Q: What does r2SCAN meta-GGA give for trigonal EuMg2FeH8 (P-3m1)?
A: The D_calc is 4.01 g/cc, the energy relative to competing phases is -8 meV per atom and the cohesive energy per atom is 2.84 eV per atom.

Q: What does r²SCAN+D4 give for trigonal niobium(IV) telluride (P-3m1)?
A: The D_calc is 6.95 g/cc, the energy relative to competing phases is 33 meV per atom and the Fermi-level density of states is 0.68 per eV per atom.
Experimentally, NbTe2 (monoclinic, distorted octahedral, C2/m) has a density of 7.37 g/cm³.

Task: estimate the r2SCAN meta-GGA result for LaNbSi (P4/nmm).
Answer: D_calc 6.14 g/cc, energy relative to competing phases 24 meV per atom, cohesive energy per atom 5.61 eV per atom and Fermi-level density of states 0.55 per eV per atom

Task: estimate the r2SCAN meta-GGA result for ThAl3 (I4/mmm).
Answer: D_calc 5.89 g/cc, cohesive energy per atom 4.33 eV per atom and Fermi-level density of states 0.539 per eV per atom
Experiment gives ThAl3 (P63/mmc) a density of 6.141 g/cm³ (X-ray density).

Task: estimate the r2SCAN meta-GGA result for cubic Na3TaTe4 (P-43m).
Answer: D_calc 2.92 g/cc, energy relative to competing phases 41 meV per atom and cohesive energy per atom 3.29 eV per atom

Task: estimate the r²SCAN+U result for trirutile cobalt(II) tantalate.
Answer: D_calc 8.31 g/cc and energy relative to competing phases -42 meV per atom

Task: estimate the r²SCAN+rVV10 result for monoclinic La3SbSe3 (C2).
Answer: D_calc 6.56 g/cc, energy relative to competing phases -2 meV per atom and cohesive energy per atom 5.49 eV per atom

Task: estimate the r2SCAN meta-GGA result for tetragonal CaPd6Al (P4/mmm).
Answer: D_calc 9.18 g/cc, cohesive energy per atom 4.32 eV per atom and Fermi-level density of states 0.506 per eV per atom

Task: estimate the r²SCAN+D4 result for orthorhombic disilver selenide (P2_12_12_1).
Answer: D_calc 8.26 g/cc, energy relative to competing phases -67 meV per atom and Fermi-level density of states 0.02 per eV per atom
As measured, Ag2Se (P212121) has a density of 8 g/cm³.

Task: estimate the r2SCAN meta-GGA result for hexagonal LaCo3Cu2 (P6/mmm).
Answer: D_calc 8.21 g/cc, energy relative to competing phases 58 meV per atom, cohesive energy per atom 4.36 eV per atom and Fermi-level density of states 0.35 per eV per atom

Q: What does r2SCAN meta-GGA give for tetragonal CaNi2Si2 (I4/mmm)?
A: The D_calc is 4.69 g/cc, the energy relative to competing phases is -44 meV per atom, the cohesive energy per atom is 4.80 eV per atom and the Fermi-level density of states is 0.54 per eV per atom.

Task: estimate the r2SCAN meta-GGA result for orthorhombic Au2PdSn (Pmmn).
Answer: D_calc 14.44 g/cc, cohesive energy per atom 3.74 eV per atom and Fermi-level density of states 0.35 per eV per atom

Q: What does r2SCAN meta-GGA give for monoclinic RuSiS (P2_1/c)?
A: The D_calc is 5.90 g/cc and the cohesive energy per atom is 5.15 eV per atom.

Q: What does r2SCAN meta-GGA give for half-Heusler MgPtSb (F-43m)?
A: The D_calc is 9.09 g/cc, the energy relative to competing phases is -101 meV per atom, the cohesive energy per atom is 4.10 eV per atom and the Fermi-level density of states is 0.40 per eV per atom.

Task: estimate the r2SCAN meta-GGA result for orthorhombic Cs2HgPb (Cmcm).
Answer: D_calc 5.82 g/cc, energy relative to competing phases -3 meV per atom and cohesive energy per atom 1.49 eV per atom

Q: What does r2SCAN meta-GGA give for tetragonal Eu3SiO5 (I4/mcm)?
A: The D_calc is 7.52 g/cc and the cohesive energy per atom is 5.98 eV per atom.

Q: What does r2SCAN meta-GGA give for orthorhombic LuCoNi2B2 (Cmmm)?
A: The D_calc is 9.75 g/cc, the energy relative to competing phases is 13 meV per atom, the cohesive energy per atom is 5.62 eV per atom and the Fermi-level density of states is 0.32 per eV per atom.

Q: What does r2SCAN meta-GGA give for tetragonal Sr2YCu2NbO8 (P4/mmm)?
A: The D_calc is 5.83 g/cc, the energy relative to competing phases is 41 meV per atom and the cohesive energy per atom is 5.78 eV per atom.

Task: estimate the r²SCAN+U result for trigonal SrMn(PO4)2 (P-3).
Answer: D_calc 3.90 g/cc and energy relative to competing phases 16 meV per atom

Task: estimate the r²SCAN+U result for cubic dimanganese silicate (Fd-3m).
Answer: D_calc 4.57 g/cc
When Mn2SiO4 (orthorhombic, Pnma) is measured, the density is 4.11 g/cm³ (298 K).

Task: estimate the r²SCAN+D4 result for tetragonal aluminum fluoride oxide (I4_1md).
Answer: D_calc 3.39 g/cc and energy relative to competing phases 163 meV per atom

Q: What does r²SCAN+rVV10 give for trigonal Ge2W5As2Te10 (P3m1)?
A: The D_calc is 8.55 g/cc, the energy relative to competing phases is 49 meV per atom and the cohesive energy per atom is 4.33 eV per atom.

Task: estimate the r2SCAN meta-GGA result for monoclinic aluminum orthoarsenate (P2/c).
Answer: D_calc 5.22 g/cc, energy relative to competing phases 33 meV per atom and cohesive energy per atom 5.11 eV per atom
Measurements on AlAsO4 (trigonal, P3121) find a density of 3.359 g/cm³.

Q: What does r²SCAN+rVV10 give for monoclinic PbTaO4 (Cc)?
A: The D_calc is 9.60 g/cc, the energy relative to competing phases is 69 meV per atom and the cohesive energy per atom is 6.10 eV per atom.

Task: estimate the DFT (PBE) result for tetragonal CaAl2Se4 (I-4).
Answer: D_calc 3.55 g/cc, energy relative to competing phases 37 meV per atom and cohesive energy per atom 3.92 eV per atom

Task: estimate the r2SCAN meta-GGA result for LiHgVO4 (Imma).
Answer: D_calc 5.75 g/cc, energy relative to competing phases 36 meV per atom and cohesive energy per atom 4.48 eV per atom

Q: What does r²SCAN+rVV10 give for orthorhombic cesium strontium chloride (Pnma)?
A: The D_calc is 3.13 g/cc, the energy relative to competing phases is 18 meV per atom and the cohesive energy per atom is 4.03 eV per atom.

Task: estimate the DFT (PBEsol) result for ScNi4Rh (F-43m).
Answer: D_calc 8.64 g/cc and Fermi-level density of states 1.26 per eV per atom

Q: What does r2SCAN meta-GGA give for orthorhombic Li2VCl4 (Cmmm)?
A: The D_calc is 2.55 g/cc, the energy relative to competing phases is -2 meV per atom and the cohesive energy per atom is 3.78 eV per atom.

Q: What does r2SCAN meta-GGA give for NiH (P63/mmc)?
A: The D_calc is 7.97 g/cc, the cohesive energy per atom is 3.49 eV per atom and the Fermi-level density of states is 0.391 per eV per atom.

Q: What does r2SCAN meta-GGA give for NaLiSiF6 (P-31c)?
A: The D_calc is 2.86 g/cc and the cohesive energy per atom is 4.77 eV per atom.

Q: What does DFT (PBE) give for cubic trinickel tetrasulfide (Fd-3m)?
A: The D_calc is 4.78 g/cc, the energy relative to competing phases is -66 meV per atom, the cohesive energy per atom is 4.17 eV per atom and the Fermi-level density of states is 0.65 per eV per atom.
As measured, Ni3S4 (Fd-3m) has a density of 4.7458 g/cm³ (300 K).